[transition-state theory on RPBE//r2SCAN+rVV10] chlorine-passivated Si(100)-2×1 surface with one chlorine atom on each dimer atom, etch step (*Ge)2(*GeCl)SiCl + HCl(g) → (*Ge)(*GeCl)SiCl2 + *GeH (HCl breaking the Si-Ge back bond; Ge in place of three of the site's Si neighbours), supercell cross-section 1.18 nm² (remark: r2SCAN+rVV10 missed its lab check on barriers; a higher saddle may lie on the way): log10 of the elementary-step rate per free surface site in s⁻¹ from the gas at p = 1 Torr and T = 25 °C = -36.2, log10 of the elementary-step rate per free surface site in s⁻¹ from the gas at p = 1 Torr and T = 250 °C = -19.4, log10 of the elementary-step rate per free surface site in s⁻¹ from the gas at p = 1 Torr and T = 600 °C = -10.4
[transition-state theory on RPBE//r2SCAN+rVV10] α-cristobalite SiO2(101) with 4.9 F per nm², etch step (*O)SiF3 + HCl(g) → *OH + SiClF3(g) (HCl breaking the last Si-O back bond; once the site has reacted with 2 HF), 1.63 nm² cell (remark: r2SCAN+rVV10 missed its lab check on barriers): log10 of the elementary-step rate per free surface site in s⁻¹ from the gas at p = 1 Torr and T = 25 °C = -28.6, log10 of the elementary-step rate per free surface site in s⁻¹ from the gas at p = 1 Torr and T = 250 °C = -15.6, log10 of the elementary-step rate per free surface site in s⁻¹ from the gas at p = 1 Torr and T = 600 °C = -8.6
[transition-state theory on rev-vdW-DF2//r2SCAN+rVV10] otherwise H-saturated Ge(110), reaction SiH4(g) → SiH3* + H* (dissociative adsorption) at two bonded surface atoms (bare Ge and bare Ge), periodic surface cell, 1.36 nm² (remark: r2SCAN+rVV10 missed its lab check on barriers): common logarithm of the barrier-crossing frequency per free site, in s⁻¹, from the gas at 1 Torr and 300 °C = -3.2, common logarithm of the barrier-crossing frequency per free site, in s⁻¹, from the gas at 1 Torr and 400 °C = -2.3, common logarithm of the barrier-crossing frequency per free site, in s⁻¹, from the gas at 1 Torr and 500 °C = -1.6, log10 k (s⁻¹) for barrier crossing from the adsorbed state, 300 °C = 4.1, log10 k (s⁻¹) for barrier crossing from the adsorbed state, 400 °C = 5.2, log10 k (s⁻¹) for barrier crossing from the adsorbed state, 500 °C = 6.0
[transition-state theory on ωB97M-V//r2SCAN+rVV10] clean GaAs(110), reaction Zn(CH3)2(g) → ZnCH3* + CH3* (dissociative adsorption; ZnCH3 goes to the As atom and CH3 to the Ga atom) at two bonded surface atoms (bare Ga and bare As), 1.35 nm² cell (remark: r2SCAN+rVV10 missed its lab check on barriers; a barrierless path may exist; a lower path may exist): common logarithm of the barrier-crossing frequency per free site, in s⁻¹, from the gas at 1 Torr and 400 °C = 4.6, common logarithm of the barrier-crossing frequency per free site, in s⁻¹, from the gas at 1 Torr and 550 °C = 4.1, common logarithm of the barrier-crossing frequency per free site, in s⁻¹, from the gas at 1 Torr and 700 °C = 3.8
[transition-state theory on HSE06-D3(BJ)//r2SCAN+rVV10 with a ωB97M-V cluster correction] (OH + H)/Si0.5Ge0.5(100) (one Si–OH and one Ge–H per dimer, alternate sides of the row), etch step (*Ge)2(*GeH)Si(OH) + HBr(g) → (*Ge)2(*GeH)SiBr + H2O(g) (HBr replacing OH), Si site with initial bond lengths Si-O 1.66 Å and Si-Ge 2.39, 2.39, 2.46 Å, breaking the 1.66 Å bond, 1.22 nm² cell (remark: r2SCAN+rVV10 missed its lab check on barriers; one random arrangement of the alloy): log10 of the elementary-step rate per free surface site in s⁻¹ from the gas at p = 1 Torr and T = 25 °C = -4.4, log10 of the elementary-step rate per free surface site in s⁻¹ from the gas at p = 1 Torr and T = 250 °C = -1.6, log10 of the elementary-step rate per free surface site in s⁻¹ from the gas at p = 1 Torr and T = 600 °C = -0.1, log₁₀ of the surface reaction rate constant k (s⁻¹) from the adsorbed state at 25 °C = -0.1, log₁₀ of the surface reaction rate constant k (s⁻¹) from the adsorbed state at 250 °C = 5.2, log₁₀ of the surface reaction rate constant k (s⁻¹) from the adsorbed state at 600 °C = 8.0
[transition-state theory on r2SCAN+rVV10] clean Si(001)-2x1, one subsurface C just under the site, reaction Si2H6(g) → Si2H5* + H* (dissociative adsorption) at the two atoms of one dimer (bare Si and bare Si), periodic surface cell, 2.36 nm² (remark: this method missed its lab check on barriers): common logarithm of the barrier-crossing frequency per free site, in s⁻¹, from the gas at 1 Torr and 400 °C = 4.0, common logarithm of the barrier-crossing frequency per free site, in s⁻¹, from the gas at 1 Torr and 600 °C = 3.5, common logarithm of the barrier-crossing frequency per free site, in s⁻¹, from the gas at 1 Torr and 800 °C = 3.2, common logarithm of the barrier-crossing frequency per free site, in s⁻¹, from the gas at 1 Torr and 1000 °C = 3.0, log10 k (s⁻¹) for barrier crossing from the adsorbed state, 400 °C = 10.3, log10 k (s⁻¹) for barrier crossing from the adsorbed state, 600 °C = 10.6
[transition-state theory on HSE06-D3(BJ)//r2SCAN+rVV10] NH2/NH-terminated a-Si3N4 (4.3 NH2 nm⁻², 4.3 NH nm⁻²), etch step (*N)3Si(NH2) + H2O(g) → (*N)3Si(OH) + NH3(g) (H2O replacing NH2), initial d(Si-N) = 1.72, 1.75, 1.77, 1.77 Å at the reacting Si, 1.72 Å bond broken, cell area 1.16 nm² (remark: r2SCAN+rVV10 missed its lab check on barriers; its edge-sharing tetrahedra may be unusually reactive; one patch of a glass that a learned potential made; one site of one small amorphous model; the surface is metastable, as it has a lower form): log10 of the elementary-step rate per free surface site in s⁻¹ from the gas at p = 1 Torr and T = 250 °C = -8.5, log10 of the elementary-step rate per free surface site in s⁻¹ from the gas at p = 1 Torr and T = 600 °C = -4.5, log₁₀ of the surface reaction rate constant k (s⁻¹) from the adsorbed state at 25 °C = -16.3, log₁₀ of the surface reaction rate constant k (s⁻¹) from the adsorbed state at 250 °C = -4.3, log₁₀ of the surface reaction rate constant k (s⁻¹) from the adsorbed state at 600 °C = 2.1
[transition-state theory on r2SCAN+rVV10] pristine anatase TiO2(101), etch step NF3(g) → F (on 1 Ti) + F (on 2 Ti) + NF (on 1 O), which frees NOF (NF3 breaking its N-F bond), 1.16 nm^2 surface supercell (remark: not checked against measurements): log10 of the gas-surface reaction rate per open site in s⁻¹ at 1 Torr and 25 °C, gas phase as the initial state = -2.0, log10 of the gas-surface reaction rate per open site in s⁻¹ at 1 Torr and 250 °C, gas phase as the initial state = -0.4, log10 of the gas-surface reaction rate per open site in s⁻¹ at 1 Torr and 600 °C, gas phase as the initial state = 0.6, log10 k (k in s⁻¹) at 25 °C, starting from the adsorbed state = 2.4, log10 k (k in s⁻¹) at 250 °C, starting from the adsorbed state = 6.6, log10 k (k in s⁻¹) at 600 °C, starting from the adsorbed state = 9.0